Calculated properties

crystal; symmetry; case; method; remark; result
HfZrO4; #7; cobalt atom occupying a hafnium lattice site, chemically ordered alloy, most stable configuration at every charge state; HSE06 hybrid DFT; "the supercell may bias an open shell's anisotropy; not checked against measurements"; "sensitivity of the defect formation energy to biaxial tensile strain in the (001) plane, charge state -3, electron chemical potential at the VBM -48 meV/%; dE^f/dε under [100] uniaxial tension, charge state -3, EF = EV 37 meV/%"
InGaZnO4; P2/m; Mn on Ga's site, with its cations ordered, in its lowest form at each charge; r2SCAN meta-GGA; "the supercell may bias an open shell's anisotropy; not checked against measurements"; "sensitivity of the defect formation energy to biaxial tensile strain in the (001) plane, charge state +1, electron chemical potential at the VBM 32 meV/%; dE^f/dε under [100] uniaxial tension, charge state +1, EF = EV 29 meV/%"
monoclinic HfO2; -; osmium atom occupying a hafnium lattice site, global-minimum configuration found for each charge state; r2SCAN meta-GGA; "the supercell may bias an open shell's anisotropy; not checked against measurements"; "sensitivity of the defect formation energy to biaxial tensile strain in the (001) plane, charge state +1, electron chemical potential at the VBM 126 meV/%; dE^f/dε under [100] uniaxial tension, charge state +1, EF = EV 39 meV/%"
β-Si3N4; P63/m; O on N's site next to interstitial O, in its lowest form at each charge; DD-r2SCAN; "the supercell may bias an open shell's anisotropy; not checked against measurements"; "dE_f/dε for biaxial strain in the (001) plane, tension positive, q = 0 -152 meV/%; minimum ∂E_form/∂ε over orientations, uniaxial tension along [100] with lateral relaxation, charge state 0 -60 meV/%; strain derivative of the defect formation energy for uniaxial stress along [100] (tensile strain positive), charge state 0, maximum over defect orientations -34 meV/%"
monoclinic ZrO2; #14; manganese atom occupying a zirconium lattice site, global-minimum configuration found for each charge state; DD-r2SCAN; "the supercell may bias an open shell's anisotropy; not checked against measurements"; "dE_f/dε for biaxial strain in the (001) plane, tension positive, q = 0 194 meV/%; slope of defect formation energy vs. axial tensile strain, uniaxial stress in the [100] direction, q = 0 26 meV/%"
beta-Ga2O3; #12; tungsten atom occupying a gallium lattice site, global-minimum configuration found for each charge state; DD-r2SCAN; "the supercell may bias an open shell's anisotropy; not checked against measurements"; "sensitivity of the defect formation energy to biaxial tensile strain in the (001) plane, charge state +2, electron chemical potential at the VBM -67 meV/%; dE^f/dε under [100] uniaxial tension, charge state +2, EF = EV 20 meV/%"
quartz (SiO2); #154; yttrium atom occupying a silicon lattice site, global-minimum configuration found for each charge state; HSE06 hybrid DFT; "the supercell may bias an open shell's anisotropy; not checked against measurements"; "dE_f/dε for biaxial strain in the (001) plane, tension positive, q = 0 -98 meV/%; minimum ∂E_form/∂ε over orientations, uniaxial tension along [100] with lateral relaxation, charge state 0 -104 meV/%; strain derivative of the defect formation energy for uniaxial stress along [100] (tensile strain positive), charge state 0, maximum over defect orientations 33 meV/%"
α-Al2O3; R-3c; Li on Al's site, in its lowest form at each charge; HSEsol; "the supercell may bias an open shell's anisotropy; not checked against measurements"; "sensitivity of the defect formation energy to biaxial tensile strain in the (001) plane, charge state -1, electron chemical potential at the VBM -184 meV/%; strain sensitivity of the defect formation energy under [100] uniaxial tensile stress, signed minimum over orientations (q = -1, Fermi level at VBM) -68 meV/%; max ∂E_form/∂ε for [100] uniaxial stress, tension positive, maximum taken over orientations, charge state q = -1, εF = VBM -61 meV/%"
rocksalt MgO; -; copper atom occupying a magnesium lattice site, global-minimum configuration found for each charge state; HSE06 hybrid DFT; "the supercell may bias an open shell's anisotropy; not checked against measurements"; "biaxial strain coefficient of the defect formation energy ((001) plane, tensile positive), lowest value over all orientations, charge state 0 -51 meV/%; maximum dE_f/dε over defect orientations for biaxial tensile strain in the (001) plane, charge state 0 45 meV/%; minimum ∂E_form/∂ε over orientations, uniaxial tension along [110] with lateral relaxation, charge state 0 -24 meV/%; strain derivative of the defect formation energy for uniaxial stress along [110] (tensile strain positive), charge state 0, maximum over defect orientations 21 meV/%"
rutile GeO2; #136; silver atom occupying a germanium lattice site, global-minimum configuration found for each charge state; HSE06 hybrid DFT; "the supercell may bias an open shell's anisotropy; not checked against measurements"; "sensitivity of the defect formation energy to biaxial tensile strain in the (001) plane, charge state -1, electron chemical potential at the VBM -151 meV/%; dE^f/dε under [100] uniaxial tension, charge state -1, EF = EV -41 meV/%"
bixbyite In2O3; #206; fluorine interstitial complexed with the hydrogen interstitial, global-minimum configuration found for each charge state; HSE06 hybrid DFT; "the supercell may bias an open shell's anisotropy; not checked against measurements"; "(dE_f/dε_∥)_min over orientations, (001) biaxial strain, tension positive, q = +1, EF = E_VBM -197 meV/%; largest (most positive) strain derivative of the formation energy among defect orientations, (001) biaxial tension, charge state +1, Fermi level at the valence band maximum -62 meV/%; strain sensitivity of the defect formation energy under [110] uniaxial tensile stress, signed minimum over orientations (q = +1, Fermi level at VBM) -76 meV/%; max ∂E_form/∂ε for [110] uniaxial stress, tension positive, maximum taken over orientations, charge state q = +1, εF = VBM 7 meV/%"